Computed values

When orthorhombic In1 N4 Sc3 (Cmmm, #65) is calculated with GW (G0W0@PBE), the computed Eg is 1.72 eV.